DFT results

* wurtzite ZnO, substitutional Pd on the Zn site, charge 0, spin 1, about Cs symmetry, nucleus: Zn with 4 O at 1.96 to 1.99 Å, 3.12 Å from the atom with the most spin, mean of 2 alike: PBEsol on HSE06 geometries (remark: the isotropic part lacks core polarization) isotropic ⁶⁷Zn hyperfine coupling a -1.54 MHz, axial ⁶⁷Zn hyperfine coupling b (A∥ = a + 2b) -0.28 MHz